Computed values

| formula | space group | case | functional | remark | result | lab value |
|---|---|---|---|---|---|---|
| Ni₂Cu₃ (100) surface | C2/m, No. 12 | 3.6 Å film | DFT (PBEsol) | - | electronic DOS in a window of about ±0.2 eV centered on the Fermi energy 1.125 states/eV per atom; spin polarization near the Fermi level -59.25 %; highest spin moment of any atom 0.480 μB | - |
| CoCuAl | F-43m | (110) surface, 3.9 Å film | DFT (PBE) | - | magnetic moment 0.28 μ_B/atom | - |
| Ga2Al2SbAs3 | R3m | (11-20) surface, 10.4 Å film | DFT (PBE) | - | calculated band-gap energy 0.66 eV | - |
| CuHFCl | R3m | - | PBE+D2 | - | calculated band-gap energy 1.13 eV | - |
| ordered Ge₀.₅Si₂.₅N₄ | Pm, No. 6 | neutral missing N atom (VN) (site 2 of 8), 28-atom cell | RPBE+D3 | - | net magnetic moment of the simulation cell (spin only) 0.958 μB; highest spin moment of any atom 0.157 μB | - |
| ordered Mg₀.₂₅Cd₀.₂₅Zn₀.₅O | P3m1, No. 156 | - | DFT (PBEsol) | - | calculated band-gap energy 0.40 eV | - |
| cubic perovskite KNiF₃ | Pm3̄m, No. 221 | - | DFT (PBE) | - | calculated largest Eg near the Fermi energy 1.519 eV; calculated energy separation between the highest filled and lowest empty states 1.519 eV | band gap = 6.2 eV (cubic perovskite, approximate value) |
| BAs | P6̄m2, No. 187 | isolated sheet, 4 layers | rev-vdW-DF2 | doubtful | ionization energy 5.17 eV | - |
| Mg₄AlSb | R3̄m, No. 166 | - | PET-MAD-S 1.6 (machine-learned potential) | without LO-TO splitting | highest Γ-point phonon frequency 317 cm-1 | - |
| GaBAsSb | R3m, No. 160 | neutral missing As atom (VAs), 28-atom cell, from the pure elements | MACE-MPA-0 (machine-learned potential) | - | defect formation energy 1.66 eV | - |
| zincblende GaN (110) surface | F4̄3m, No. 216 | 6.4 Å film | DFT (PBEsol) | - | ionization energy 5.86 eV | GaN (P63mc): ionisation energy = 7.5 eV (p-type; sum of electron affinity and band gap) |
| ordered W₀.₇₅Mo₀.₂₅SeTe | P3m1, No. 156 | neutral missing Se atom (VSe) (site 4 of 4), 36-atom cell, from the pure elements | rev-vdW-DF2 | - | defect formation energy 3.58 eV | - |